{"formula": "ZrCoGe", "sg": "No. 62", "xc": "WC", "density of states within about 0.4 eV of the Fermi level [states/eV per atom]": 0.723}
{"formula": "Ca2PdAu", "sg": "No. 123", "xc": "r²SCAN", "density of states within about 0.4 eV of the Fermi level [states/eV per atom]": 0.424}
{"formula": "Mn2FeCo2Ni7", "sg": "No. 99", "case": "substitutional molybdenum on the manganese site (MoMn) (next to 12 Ni), 1 out of 8", "xc": "PBEsol", "density of states within about 0.4 eV of the Fermi level [states/eV per atom]": 1.063, "spin polarisation near the Fermi level [%]": 2.77, "net spin moment of the cell [μB]": 55.5, "largest spin moment on one atom [μB]": 3.194}
{"formula": "Yb3Cu4Si4", "sg": "No. 12", "case": "neutral antisite ytterbium on the copper sublattice (YbCu), 33-atom supercell", "xc": "r²SCAN", "remark": "doubtful: the average over energy may be far from the value at the Fermi level itself, and can even change the other way", "density of states within about 0.4 eV of the Fermi level [states/eV per atom]": 3.312}
{"formula": "MgScZr", "sg": "No. 129", "case": "neutral antisite zirconium on the scandium sublattice (ZrSc), 24-atom supercell", "xc": "OFR2", "density of states within about 0.4 eV of the Fermi level [states/eV per atom]": 0.955}
{"formula": "HfCo2NiSi5", "sg": "No. 156", "case": "substitutional tin on the silicon site (SnSi) (site 5 of 5), 1 out of 20", "xc": "r2SCAN+rVV10", "density of states within about 0.4 eV of the Fermi level [states/eV per atom]": 0.351}
{"formula": "TiTa2NbC4", "sg": "No. 123", "case": "neutral antisite niobium on the tantalum sublattice (NbTa), 32-atom supercell", "xc": "optB88-vdW", "density of states within about 0.4 eV of the Fermi level [states/eV per atom]": 0.329}
{"formula": "Ti8ZnSb2", "sg": "P-1", "case": "neutral Ti vacancy (site 2 of 4), 33-atom cell", "xc": "r2SCAN+SOC", "remark": "doubtful: the average over energy may be far from the value at the Fermi level itself, and can even change the other way", "density of states within about 0.4 eV of the Fermi level [states/eV per atom]": 1.048}
{"formula": "Hf2TaGe2", "sg": "No. 127", "xc": "TM", "density of states within about 0.4 eV of the Fermi level [states/eV per atom]": 0.432}
{"formula": "Co4Pt5Ni", "sg": "P4/mmm", "case": "Mn substituting for Co (site 2 of 2), 25% Mn", "xc": "LDA+SOC", "density of states within about 0.4 eV of the Fermi level [states/eV per atom]": 1.400, "net spin moment of the cell [μB]": 10.95, "largest spin moment on one atom [μB]": 3.272, "largest orbital moment on one atom, in size [μB]": 0.082}
{"formula": "PdPtNi2Ge2", "sg": "No. 11", "xc": "PBEsol", "density of states within about 0.4 eV of the Fermi level [states/eV per atom]": 0.246}
{"formula": "Ta3V2N5", "sg": "No. 187", "case": "substitutional carbon on the nitrogen site (C_N) (site 1 of 3), 1 out of 20", "xc": "AM05+U", "density of states within about 0.4 eV of the Fermi level [states/eV per atom]": 0.245}
{"formula": "K2ZrTaO6", "sg": "Fm-3m", "case": "Sn substituting for Zr, 1 in 4", "xc": "PBEsol", "density of states within about 0.4 eV of the Fermi level [states/eV per atom]": 0.489}
{"formula": "Mg5GaSn", "sg": "No. 123", "case": "substitutional mercury on the gallium site (HgGa), 1 out of 8", "xc": "HSE06", "remark": "doubtful", "density of states within about 0.4 eV of the Fermi level [states/eV per atom]": 0.233}
{"formula": "NbRuCoAg", "sg": "No. 47", "case": "substitutional iron on the cobalt site (FeCo), 1 out of 8", "xc": "r²SCAN", "density of states within about 0.4 eV of the Fermi level [states/eV per atom]": 0.568, "spin polarisation near the Fermi level [%]": -18.40, "net spin moment of the cell [μB]": 9.426, "largest spin moment on one atom [μB]": 2.672}
{"formula": "TiCoSi", "sg": "C2/m", "xc": "TM", "density of states within about 0.4 eV of the Fermi level [states/eV per atom]": 0.677}
{"formula": "Ta5Ti3C8", "sg": "No. 21", "case": "substitutional tungsten on the titanium site (WTi) (site 2 of 2), 1 out of 6", "xc": "PBEsol", "density of states within about 0.4 eV of the Fermi level [states/eV per atom]": 0.311}
{"formula": "Au9AgIn2", "sg": "P4/mmm", "xc": "SG4", "density of states within about 0.4 eV of the Fermi level [states/eV per atom]": 0.323}
{"formula": "Mg2InBi", "sg": "P4/mmm", "case": "Si substituting for Bi, 1 in 8", "xc": "PBEsol", "density of states within about 0.4 eV of the Fermi level [states/eV per atom]": 0.384}
{"formula": "Heusler MnRu2Sb", "case": "substitutional iron on the manganese site (FeMn), 1 out of 8", "xc": "PBEsol", "density of states within about 0.4 eV of the Fermi level [states/eV per atom]": 0.596, "spin polarisation near the Fermi level [%]": 65.03, "net spin moment of the cell [μB]": 33.09, "largest spin moment on one atom [μB]": 3.561}
{"formula": "MoSi2-type Cr2Al", "case": "substitutional gold on the chromium site (AuCr), 1 out of 18", "xc": "PBEsol", "density of states within about 0.4 eV of the Fermi level [states/eV per atom]": 0.723}
{"formula": "ScZnGa5", "sg": "P4/mmm", "xc": "PBEsol", "density of states within about 0.4 eV of the Fermi level [states/eV per atom]": 0.353}
{"formula": "BaRu2BP", "sg": "No. 107", "case": "neutral antisite ruthenium on the phosphorus sublattice (RuP), 25-atom supercell", "xc": "r²SCAN", "density of states within about 0.4 eV of the Fermi level [states/eV per atom]": 0.550}
{"formula": "C14 Be2W", "sg": "P63/mmc", "case": "Cr substituting for W, 1 in 12", "xc": "HSE06", "density of states within about 0.4 eV of the Fermi level [states/eV per atom]": 0.181}
{"formula": "MgPd9Zn2", "sg": "No. 123", "xc": "r²SCAN", "density of states within about 0.4 eV of the Fermi level [states/eV per atom]": 0.812}
{"formula": "Sn2Si5GeC2", "sg": "Cm", "xc": "PBEsol", "density of states within about 0.4 eV of the Fermi level [states/eV per atom]": 0.264}
{"formula": "MgTi2Rh3", "sg": "No. 123", "case": "substitutional palladium on the rhodium site (PdRh) (next to 4 Mg, 6 Rh and 4 Ti), 1 out of 12", "xc": "HSE06", "density of states within about 0.4 eV of the Fermi level [states/eV per atom]": 0.533}
{"formula": "ordered TaW0.5Mo0.5Se4", "sg": "No. 1", "case": "substitutional sulfur on the selenium site (SSe) (site 7 of 8), 1 out of 16", "xc": "r2SCAN+rVV10", "remark": "doubtful: the cells may differ in a second way, such as a distortion that only some of them made, so their differences needn't come from the stated change", "density of states within about 0.4 eV of the Fermi level [states/eV per atom]": 0.386}
{"formula": "Zr2TiC3", "sg": "No. 139", "case": "neutral titanium vacancy (VTi), 30-atom supercell", "xc": "r2SCAN+SOC", "density of states within about 0.4 eV of the Fermi level [states/eV per atom]": 0.279}
{"formula": "MgPt2Zn2Ga2", "sg": "No. 166", "xc": "HISS", "density of states within about 0.4 eV of the Fermi level [states/eV per atom]": 0.200}
{"formula": "Pd3Te", "sg": "No. 82", "xc": "rev-vdW-DF2", "density of states within about 0.4 eV of the Fermi level [states/eV per atom]": 0.444}
{"formula": "HfPd14Ag", "sg": "No. 123", "case": "neutral palladium vacancy (VPd) (site 1 of 5), 32-atom supercell", "xc": "AM05", "density of states within about 0.4 eV of the Fermi level [states/eV per atom]": 1.103}